Computed values

When In₂Ag₂TeSe₃ (C2, monoclinic) is calculated with DFT-HSE06, the enthalpy of formation is -0.52 eV per atom.
We ran vdW-DF on the (110) facet of Ta-Fe-Rh-Zn compound TaFeRhZn (F4̄3m, cubic) (4.2 Å film) and found that its density of electronic states g(E) within roughly 0.2 eV on either side of the Fermi level is 0.873 states/eV per atom, its spin polarization ratio near the Fermi energy is -49.96 % and its largest local magnetic moment (spin contribution) is 1.848 Bohr magnetons.
When As_N in AgBC₄N₄ (P4̄3m, cubic) (1 in 16) is calculated with DFT-HSE06, the calculated widest band gap in the vicinity of the Fermi level is 4.889 eV and the calculated energy separation between the highest filled and lowest empty states is 4.889 eV.
We ran DFT-HSE06 on Zn substituting for Hf in HfSi2 (C2/c) (1 in 10) and found that its density of electronic states g(E) within roughly 0.4 eV on either side of the Fermi level is 0.175 states/eV per atom.